Calculated properties

With DFT-r2SCAN, we obtain for orthorhombic Ba₃Ti₂O₇ (space group Fmm2) a cell volume per atom of 14 Å3/atom.
With r2SCAN+U, we obtain for Fe7Si4O16 (space group P21/c) a ΔEf of -2.2 eV atom⁻¹.
Calculations on pyrochlore indium germanate with r2SCANh yield an electronic part of the relative permittivity (εel) of 4.06, a lowest optical phonon frequency ω_opt(Γ) of 52 cm-1 and an ω_max(Γ) with LO–TO splitting of 838 cm-1.
With DFT-r2SCAN, we obtain for tetragonal CaLuMn₄Si₄ (space group P4/mmm) a ρ of 5.43 g/cm^3, a formation energy with respect to competing phases of 21 meV per atom, a crystal binding energy relative to isolated atoms of 4.33 eV atom⁻¹ and a total DOS at the Fermi energy of 0.55 per eV per atom.
With r2SCAN+DMFT at 600 K with a fixed double counting, we obtain for trigonal Mn₄Fe₂Ga₃ (space group P-3m1) a change in resistivity ρ on lowering the assumed scattering rate from Γ to Γ/10 of 1 %, a paramagnetic PF (DMFT, 600 K) of 0.0 μW/(cm K²) and an electronic contribution to the thermal conductivity of the paramagnetic phase at 600 K (DMFT) of 7.7 W/mK.
With spin-polarised G0W0@r2SCAN+U (with r2SCAN+U's spin-orbit coupling added), we obtain for orthorhombic lithium chromate(V) (space group Pmn2₁) (start: r²SCAN+U) an energy of the lowest empty d state above the CBM (G0W0 on r2SCAN+U, with SOC) of 0.00 eV.
Calculations on cubic Ti₄Co₇Si₆ (space group Im-3m) with DFT-r2SCAN yield a phonon-limited resistivity at room temperature along the most conductive direction (r2SCAN) of 169.16 μΩ cm, a resistivity anisotropy ρ_max/ρ_min (r2SCAN) of 1.00, a ρph(77 K) from Ziman's formula with r2SCAN of 15.94 μΩ cm, a temperature coefficient of the phonon-limited resistivity at room temperature in r2SCAN of 0.402 % per K, a r2SCAN Drude scattering time τ at room temperature of 11.9 fs and a ħω_p (r²SCAN) of 1.56 eV.
With DFT-r2SCAN, we obtain for rhombohedral Zr₂Fe₃Ir (space group R-3m) a net spin moment of 1.1 μ_B/atom.
Calculations on orthorhombic LaCoNi₄ (space group Cmmm) (double counting: fixed, kelvin: 600) with r2SCAN+DMFT at 600 K with a fixed double counting yield a proportion of states on the magnetic ions at the poorer edge of the DMFT band gap, defined as 0 if the gap is absent or set by a broad band of 0.00 %.
Calculations on an orthorhombic HfRhSi(210) slab (space group Pnma) with DFT-r2SCAN yield an E_surf of 2.1 J/m².
With DFT-r2SCAN, we obtain for monoclinic Th₃IrTe₂ (space group C2/m) a cell volume per atom of 31 Å3/atom.
With HSE06 with independent particles, we obtain for inverse perovskite Sr₃SbN a HSE06 high-frequency dielectric constant in the independent-particle approximation of 7.52 and a HSE06 absorption coefficient at 193 nm of 104.53 per μm.